DFT results

formula	case	functional	remark	O 1s core-level shift (CLS) from the mean O binding energy in the pristine film [eV]
amorphous InGaZnO$_4$ (a-InGaZnO$_4$)	O atom (neighbours Ga at 1.87 Å (which has 4 O), Zn at 2.09 Å (3 O), In at 2.09 Å (6 O); 3.26 Å from the defect) at an O vacancy (charge 0; the missing O was bonded to 2 Ga and 1 Zn; nearest metals Ga at 2.3 Å, Zn at 2.7 Å, Ga at 3.1 Å, Ga at 3.2 Å and Zn at 3.5 Å)	HSE06 ΔSCF on r2SCAN geometries	not checked against measurements; a learned potential made the glass; includes a lasting rearrangement of the glass	-0.15